In experiments on BiAsO4 (rooseveltite, monazite type, P21/c), the density is 6.86 g/cm³. r²SCAN gives bismuth arsenate (I4_1/amd) a density of 6.76 g/cc, an energy relative to competing phases of 17 meV atom⁻¹ and an energy of cohesion of 4.17 eV/atom.

r²SCAN gives Bi2InNa (P4/mmm) a density of 7.98 g/cc, an energy of cohesion of 2.17 eV/atom and a DOS at E_F of 0.41 per eV per atom.

r²SCAN+rVV10 predicts that KI3Cl2 (P2/c) has a density of 3.86 g/cc and an energy of cohesion of 2.16 eV/atom.

r²SCAN gives NbTaO5 (I4/mmm) a density of 5.92 g/cc, an energy relative to competing phases of 26 meV atom⁻¹ and an energy of cohesion of 7.05 eV/atom.

r²SCAN gives Heusler GaPd2Li a density of 8.90 g/cc, an energy of cohesion of 3.85 eV/atom and a DOS at E_F of 0.441 per eV per atom.

r²SCAN predicts that Au3Rh3Ac4Y5 (R3) has a density of 8.88 g/cc, an energy relative to competing phases of 69 meV atom⁻¹, an energy of cohesion of 4.78 eV/atom and a DOS at E_F of 0.95 per eV per atom.

r²SCAN predicts that Ac3CuSnO7 (P63) has a density of 8.28 g/cc and an energy of cohesion of 5.87 eV/atom.

When SnS (Pnma) is measured, the cohesive energy is 682 kJ/mol, or 3.53 eV per atom (heats of formation). When SnS (orthorhombic, Pnma) is measured, the density is 5.08 g/cm³. r²SCAN+rVV10 gives tin monosulfide (Pmn2_1) a density of 4.71 g/cc and an energy of cohesion of 3.74 eV/atom.

GGA-PBEsol predicts that Th3IrPt2Al3 (P-62m) has a density of 12.17 g/cc and a DOS at E_F of 0.70 per eV per atom.

In the lab, CsI (Pm-3m) shows a density of 4.53 g/cm³ and a cohesive energy of 126.5 kcal/mol. r²SCAN+rVV10 predicts that B2 cesium iodide has a density of 4.62 g/cc, an energy relative to competing phases of -305 meV atom⁻¹ and an energy of cohesion of 2.92 eV/atom.

r²SCAN+rVV10 predicts that AgSrI (P-3m1) has a density of 4.99 g/cc, an energy relative to competing phases of 84 meV atom⁻¹, an energy of cohesion of 3.21 eV/atom and a DOS at E_F of 0.28 per eV per atom.

r²SCAN+rVV10 predicts that CaCd2I4Br2 (Pmmn) has a density of 4.89 g/cc and an energy of cohesion of 2.72 eV/atom.

r²SCAN+rVV10 gives TlSbP2S6 (P2_1) a density of 3.98 g/cc, an energy relative to competing phases of -21 meV atom⁻¹ and an energy of cohesion of 3.46 eV/atom.

r²SCAN+rVV10 predicts that Mo3RaS3 (P6_3/m) has a density of 6.88 g/cc and an energy of cohesion of 5.19 eV/atom.

r²SCAN gives NiIr3Be2 (Cmcm) a density of 15.79 g/cc, an energy relative to competing phases of 72 meV atom⁻¹, an energy of cohesion of 5.93 eV/atom and a DOS at E_F of 0.59 per eV per atom.

r²SCAN+rVV10 predicts that PbGe2S3 (P21/c) has a density of 5.39 g/cc, an energy relative to competing phases of 37 meV atom⁻¹ and an energy of cohesion of 3.83 eV/atom.

r²SCAN+rVV10 predicts that Zr2SiTe2 (R-3m) has a density of 6.05 g/cc, an energy relative to competing phases of 98 meV atom⁻¹, an energy of cohesion of 5.30 eV/atom and a DOS at E_F of 0.30 per eV per atom.

In experiments on Sb2Te3 (rhombohedral, R-3m), the density is 6.52 g/cm³ (298 K). r²SCAN+D4 predicts that antimony telluride (P-3m1) has a density of 6.18 g/cc and an energy relative to competing phases of -32 meV atom⁻¹.

r²SCAN+rVV10 predicts that RbKWO4 (C2/m) has a density of 4.72 g/cc and an energy of cohesion of 5.46 eV/atom.

r²SCAN+rVV10 gives YHF (R-3m) a density of 4.85 g/cc, an energy relative to competing phases of 64 meV atom⁻¹, an energy of cohesion of 4.89 eV/atom and a DOS at E_F of 0.16 per eV per atom.

r²SCAN gives CoLi2P2 (P-4m2) a density of 2.91 g/cc, an energy of cohesion of 3.22 eV/atom and a DOS at E_F of 0.517 per eV per atom.

When BaTiO3 (P4mm) is measured, the density is 6.02 g/cm³ (300 K). r²SCAN+rVV10 predicts that rhombohedral barium titanate (R3m) has a density of 6.03 g/cc, an energy relative to competing phases of -49 meV atom⁻¹ and an energy of cohesion of 6.63 eV/atom.

In experiments on TlInSe2 (tetragonal, I4/mcm), the density is 7.18 g/cm³ (single crystal, 293 K). r²SCAN gives thallium indium diselenide (P6_3/mmc) a density of 7.25 g/cc, an energy relative to competing phases of 31 meV atom⁻¹ and an energy of cohesion of 3.03 eV/atom.

r²SCAN gives CoLuGe3 (Cmmm) a density of 8.67 g/cc, an energy of cohesion of 4.57 eV/atom and a DOS at E_F of 0.498 per eV per atom.